amorphous SiO2 with a surface concentration of 1.4 free –OH sites/nm², etch step (*O)SiF3 + HF(g) + NH3(g) → *OH + NH3(g) + SiF4(g) (HF breaking the last Si-O back bond, with NH3 as the proton's relay; once the site has reacted with 2 HF), scission of the 1.59 Å bond at the Si with starting bonds Si-F 1.56, 1.57, 1.58 Å and Si-O 1.59 Å, in-plane cell area 1.45 nm² / HSE06-D3(BJ)//r²SCAN+rVV10 with a CCSD(T) cluster correction (remark: r2SCAN+rVV10 missed its lab check on barriers; a barrierless path may exist; a higher saddle may lie on the way; one patch of a glass that a learned potential made; one site of one small amorphous model; the saddle covers only a later part of the step; the surface is metastable, as it has a lower form) / activation energy relative to the start of the reaction path 0.40 eV / E(TS) − E(separated reactants) -0.94 eV / overall energy barrier (largest increase from any state to a subsequent one, including desorption) 1.43 eV